{"formula": "BiSbTe3", "sg": "R3m", "xc": "HSE06", "theoretical minimum direct band gap [eV]": 0.64}
{"formula": "LuRbS3Zn", "sg": "Cmcm", "xc": "HSE06", "theoretical minimum direct band gap [eV]": 3.79}